DFT results

Q: What does r²SCAN-D4//ωB97X-D3(BJ) give for the gas-phase reaction Ru(C2H5)Cp(CO) + C6H5OH → RuH(OC6H5)(C2H5)Cp(CO) (second reactant: a molecular model of a phenolic hydroxyl; surface modeled: an oxidised carbon mask, or a resist) (remark: not checked against measurements)?
A: The activation enthalpy at 298 K (from separated reactants, singlet path) is 55.1 kJ/mol.

Q: What does PBE0-D3(BJ)//ωB97X-D3(BJ) give for the gas-phase reaction Hf(N(CH3)2)4 + Si(NH2)4 → Hf(NHSi(NH2)3)(N(CH3)2)3 + HN(CH3)2 (second reactant: a molecular model of an amino group; surface modeled: silicon nitride) (remark: not checked against measurements; another of the model's groups binds in the highest saddle, which may lie too low)?
A: The activation enthalpy at 298 K (from separated reactants, singlet path) is -33.0 kJ/mol.

Q: What does CCSD(T)//PBE0-D3(BJ) give for the gas-phase reaction Al(CH3CH(CH2)CH3)Br2 → AlHBr2 + CH3C(CH2)CH3 (remark: the same calculation in ωB97M-V missed its lab check on main-group barriers)?
A: The activation enthalpy at 298 K (one step) is 119.8 kJ/mol.

Task: estimate the ωB97M-V//PBE0-D3(BJ) result for the gas-phase reaction Zr(NEtMe)(OMe)3 → Zr(NHMe)(OMe)3 + C2H4 (remark: not checked against measurements).
Answer: activation enthalpy at 298 K (one step) 278.9 kJ/mol, Gibbs energy of activation at 298 K and 1 bar (one step) 275 kJ/mol, Gibbs energy of activation at 500 K and 1 bar (one step) 272 kJ/mol and Gibbs energy of activation at 700 K and 1 bar (one step) 270 kJ/mol

Task: estimate the CCSD(T)//ωB97X-D3(BJ) result for the homogeneous gas-phase silylation step IrCl₃ + Si₂H₆ → Ir(SiH₃)Cl₂ + SiH₃Cl (remark: not checked against measurements; strong spin-orbit coupling is left out; its basis overbinds saddles with such heavy atoms, so the barrier is probably too low).
Answer: activation enthalpy at 298 K (from separated reactants, triplet path) -44.7 kJ/mol

Task: estimate the ωB97M-V//PBE0-D3(BJ) result for the gas-phase reaction SiH3(NMe2) + HF → SiH2F(NMe2) + H2 (remark: not checked against measurements; the barrier from the reactants' complex may be much higher).
Answer: activation enthalpy at 298 K (one step, from separated reactants) 99.2 kJ/mol, Gibbs energy of activation at 298 K and 1 bar (one step, from separated reactants) 142 kJ/mol, Gibbs energy of activation at 500 K and 1 bar (one step, from separated reactants) 173 kJ/mol and Gibbs energy of activation at 700 K and 1 bar (one step, from separated reactants) 203 kJ/mol

Q: What does ωB97M-V//PBE0-D3(BJ) give for the gas-phase reaction Ti(NMe2)3(NiPr2) → Ti(NHiPr)(NMe2)3 + propene (remark: not checked against measurements)?
A: The activation enthalpy at 298 K (one step) is 281.4 kJ/mol, the Gibbs energy of activation at 298 K and 1 bar (one step) is 283 kJ/mol, the Gibbs energy of activation at 500 K and 1 bar (one step) is 284 kJ/mol and the Gibbs energy of activation at 700 K and 1 bar (one step) is 285 kJ/mol.

Q: What does r²SCAN+rVV10//PBE0-D3(BJ) give for the gas-phase reaction Al(C2H5)2Cp → AlH(C2H5)Cp + C2H4 (remark: the same calculation in ωB97M-V missed its lab check on main-group barriers)?
A: The activation enthalpy at 298 K (one step) is 141.8 kJ/mol.